{"formula": "CH2C(O)O* + O* → CHC(O)O* + OH* step on the (10-15) surface of Ru", "xc": "rev-vdW-DF2", "remark": "not checked against measurements", "reaction energy (each species adsorbed separately) [eV]": 0.36}
{"formula": "the reaction NH3* → NH2* + H* on Mo(110) precovered with 1.1 C6H6 per nm²", "case": "1.75 nm² cell", "xc": "rev-vdW-DF2", "remark": "not checked against measurements", "reaction energy (each species adsorbed separately) [eV]": -0.88}